Calculated properties

Al(acac)Cl adsorbed on Al/Cu-terminated η2-CuAl(001) (axes b < c < a), acac: acetylacetonate; rev-vdW-DF2; d_min(Al–Cu), adsorbate Al to surface Cu: 2.37 Å; nearest-neighbor distance from adsorbate Al to surface Al: 2.84 Å; d_min(O–Al), adsorbate O to surface Al: 1.88 Å; d_min(C–Al), adsorbate C to surface Al: 2.11 Å; longest C-C bond length in the adsorbate: 1.52 Å; d_max(Al-O) within the adsorbate: 1.86 Å
AlCl2* on Al/Cu-terminated θ-CuAl2(101); rev-vdW-DF2; d_min(Al–Cu), adsorbate Al to surface Cu: 2.36 Å; nearest-neighbor distance from adsorbate Al to surface Al: 2.75 Å; d_min(Cl–Al), adsorbate Cl to surface Al: 2.60 Å; d_max(Al-Cl) within the adsorbate: 2.24 Å